DFT results

Crystal & Symmetry & Theory & Remark & E_form [eV/atom] & measured \\
\hline
Rb2PdF3Cl & Amm2 & r2SCAN+SOC & doubtful: it includes the strain energy of another functional's geometry & -2.19 & - \\
tetragonal Zr2Ta3C5 & I4/mmm & MACE-MPA-0 (machine-learned potential) & - & -0.75 & - \\
monoclinic MgCdZn2SeS3 & Cm & DFT-LDA & doubtful: it includes the strain energy of another functional's geometry & -0.89 & - \\
hexagonal Mg3Y3ZnSi2 & P-62m & TM & doubtful: it includes the strain energy of another functional's geometry & -0.57 & - \\
rhombohedral Sc4Pd2AgIn & R-3m & HSE & doubtful: it includes the strain energy of another functional's geometry & -0.71 & - \\
orthorhombic NbSe5 & Cmcm & r2SCAN+D3(BJ) & - & -0.47 & - \\
cubic PdTl2Br6 & Fm-3m & HSE & - & -0.68 & - \\
orthorhombic BaSr2LaRuZnO8 & Amm2 & SevenNet-0 (machine-learned potential) & - & -2.31 & - \\
orthorhombic Ta2Ni2GeSi & Pmc2_1 & SevenNet-0 (machine-learned potential) & - & -0.60 & - \\
cubic CsVN2 & Fd-3m & MACE-MPA-0 (machine-learned potential) & - & -0.76 & - \\
orthorhombic silver antimony sulfide (AgSbS2) & Pnma & r2SCAN+SOC & doubtful: it includes the strain energy of another functional's geometry & -0.26 & AgSbS2 (phase not stated): formation enthalpy -103 kJ/mol (298 K, EMF) \\
monoclinic ordered InTe0.25S0.75 & Pm & r2SCAN+D3(BJ)-ATM & - & -0.64 & - \\
trigonal Pd2AgSn2 & P-3m1 & GGA-PBEsol & - & -0.40 & - \\
hexagonal SrCu2Sn & P6_3/mmc & DFT-LDA & doubtful: it includes the strain energy of another functional's geometry & -0.27 & - \\
orthorhombic InAl4As3Sb2 & Imm2 & HSE & - & -0.42 & - \\
LuNiAl2 & Cmcm & DFT-LDA & doubtful: it includes the strain energy of another functional's geometry & -0.67 & - \\
rhombohedral HgZn3Se2Te2 & R3m & vdW-DF3-opt1 & doubtful: it includes the strain energy of another functional's geometry & -0.37 & - \\
AgAu5In2 & C2 & GGA-PBEsol & - & -0.13 & - \\
orthorhombic La3Ir3Ga2 & Cmcm & GGA-PBEsol & - & -0.69 & - \\
triclinic HgPF6Br & P1 & rVV10 & - & -2.10 & - \\
orthorhombic Hf3Ir5 & Pbam & r²SCAN & - & -0.93 & - \\
hexagonal Ca3Sb2P & P6_3 & GGA-PBEsol & - & -0.94 & - \\
tetragonal Ti2VFe & P4/mmm & r²SCAN & - & -0.05 & - \\
rhombohedral Mg3Ga & R-3m & MS-B86bl & doubtful: it includes the strain energy of another functional's geometry & -0.08 & - \\
tetragonal Ti4CrGe3 & I4/mcm & r²SCAN & - & -0.60 & - \\
rhombohedral InAl3PAs3 & R3m & DFT-LDA & doubtful: it includes the strain energy of another functional's geometry & -0.41 & - \\
rhombohedral La2PtAl & R3m & MACE-MPA-0 (machine-learned potential) & - & -0.73 & - \\
Mn4FeNi3Ge4 & Imm2 & GGA-PBEsol & - & -0.23 & - \\
tetragonal Ag4SnSe5 & I4/m & HSE & doubtful: it includes the strain energy of another functional's geometry & -0.14 & - \\
RbAlPH & P63mc & r2SCAN+rVV10 & doubtful: it includes the strain energy of another functional's geometry & -0.60 & - \\
trigonal CrMo3C2N2 & P3m1 & r²SCAN & - & -0.29 & - \\
rhombohedral SrMgBiI & R-3m & DFT-LDA & doubtful: it includes the strain energy of another functional's geometry & -1.15 & - \\